Computed values

* Ru(OH) on Al-terminated RuAl(100): optB88-vdW//rev-vdW-DF2 (remark: the same calculation in rev-vdW-DF2 missed its lab check) formation energy (against Ru(s), H2O(g) and H2(g)) 0.43 eV
* diamond (carbon), Sn–O defect pair (SnC–OC), q = -2: r2SCAN meta-GGA (remark: such values missed their lab check) initial-state C 1s binding-energy shift from the perfect crystal (one atom 1.9 Å from the defect's centre) -1.61 eV, initial-state C 1s binding-energy shift from the perfect crystal (one atom 2.0 Å from the defect's centre, the lower in value of 2 sorts there) -4.36 eV, initial-state C 1s binding-energy shift from the perfect crystal (one atom 2.0 Å from the defect's centre, the higher in value of 2 sorts there) -4.27 eV, initial-state C 1s binding-energy shift from the perfect crystal (mean over 2 atoms 2.4 Å from the defect's centre) -3.14 eV, initial-state C 1s binding-energy shift from the perfect crystal (one atom 2.5 Å from the defect's centre, the lower in value of 2 sorts there) -1.72 eV, initial-state C 1s binding-energy shift from the perfect crystal (one atom 2.5 Å from the defect's centre, the higher in value of 2 sorts there) -1.66 eV
* hydroxylated monoclinic ZrO2(-111), with 4.5 bridging OH per nm², H2O adsorbed on a full inhibitor layer of butanal (bound by butanal + H* → C4H9O*; 3.0 per nm²), 1.33 nm² cell: ωB97M-V//r2SCAN+rVV10 (remark: r2SCAN+rVV10 missed its lab check on layers' densities and losses) molecular adsorption energy (negative if bound) -1.32 eV
* gas-phase dissociative electron attachment e⁻ + Hdmpd → CH3CCHC(CH2)CH3 + CH3⁻, parent molecule: 2,4-dimethyl-1,3-pentadiene: r2SCAN-D4//ωB97X-D3(BJ) (remark: not checked against measurements) thermochemical threshold energy at 0 K 3.78 eV
* 3C-SiC (F-43m), Ni on Si's site, in its lowest form at each charge: r2SCAN meta-GGA (remark: not checked against measurements) lowest principal value of the elastic dipole (positive if it expands the crystal) (charge 0) -2.6 eV, middle principal value of the elastic dipole (positive if it expands the crystal) (charge 0) 4.5 eV, highest principal value of the elastic dipole (positive if it expands the crystal) (charge 0) 4.5 eV
* Cl at the Σ7 (0001) twist grain boundary in hcp Ru, one solute atom per 1.33 nm²: r2SCAN meta-GGA (remark: this method missed its lab check) segregation energy from a substitutional site in bulk Ru (negative if bound) (most stable site) -1.30 eV
* silicon (Si) (Fd-3m), ordered substitutional alloy with C occupying 1/32 of the Si sites, neutral Si31C supercell, space group I-43m, uniaxial tension along [111], all other stress components relaxed: r2SCAN meta-GGA (remark: not checked against measurements; earlier instabilities weren't tested) change in the ideal tensile strength from the pure host's -9.7 %
* amorphous SiO2 with 4.1 OH per nm², reaction O-H* + Mo(PhEt)2 → O-Mo(PhEt)(PhEt·H)* (Mo(PhEt)2 = bis(ethylbenzene)molybdenum) at a full inhibitor layer of (dimethylamino)trimethylsilane (bound by SiMe3(NMe2) + H* → SiC3H9* + C2H7N; 2.8 per nm²), less one molecule per cell,, 1.45 nm² cell, gas at 10 Pa: transition-state theory on r2SCAN+rVV10 (remark: not checked against measurements; a spectator ligand has slipped on or left its metal; from a constrained structure, not a true saddle; one patch of a glass that a learned potential made; the slab has a lower form; with estimated vibrations) log10 of the net rate per site in s⁻¹, ignoring competing reactions (150 °C) -22.3, log10 of the net rate per site in s⁻¹, ignoring competing reactions (250 °C) -18.4, log10 of the net rate per site in s⁻¹, ignoring competing reactions (350 °C) -16.1
* adsorbed PF3 on Al/Rh-terminated RhAl(110): RPBE//rev-vdW-DF2 (remark: the same calculation in rev-vdW-DF2 missed its lab check on binding energies) harmonic free energy of adsorption at 10 Pa (200 °C) 0.08 eV, harmonic free energy of adsorption at 10 Pa (300 °C) 0.33 eV, harmonic free energy of adsorption at 10 Pa (400 °C) 0.58 eV
* the gas-phase reaction GaF3(thf) → GaF3 + THF, thf: tetrahydrofuran: r2SCAN-D4//PBE0-D3(BJ) (remark: this method missed its lab check) bond dissociation enthalpy at 298 K 137.7 kJ/mol
* H-elimination step cyclo[CCH(O)CH2CH2CCHCH2CH2]* → cyclo[CCH(O)CH2CH2CCHCH2CH]* + H* on an Ir(111) slab: harmonic transition-state theory on r2SCAN+rVV10//rev-vdW-DF2 (remark: the same calculation in rev-vdW-DF2 missed its lab check on barriers) log10 of the forward rate constant in s⁻¹ (200 °C) 12.3, log10 of the forward rate constant in s⁻¹ (300 °C) 12.5, log10 of the forward rate constant in s⁻¹ (400 °C) 12.6, log10 of the backward rate constant in s⁻¹ (300 °C, per site at unit coverages) 5.8
* amorphous Ta2O5 with 4.7 OH groups per square nanometer and surface-bound MoCl4 and Cl from MoCl5 dissociation (one surface oxygen atom abstracted by the molybdenum atom in the relaxed product), reaction MoOCl4* + H2 → MoHCl4(OH)*, surface cell area 1.27 nm²: HSE06-D3(BJ)//r2SCAN+rVV10 (remark: not checked against measurements; a higher saddle may lie on the way; one patch of a glass that a learned potential made; the precursor's own reaction is doubtful; the reference surface relaxed to a lower form; the slab has a lower form) activation barrier (from the adsorbed state) 2.03 eV, transition-state energy (relative to the separated reactants) 1.89 eV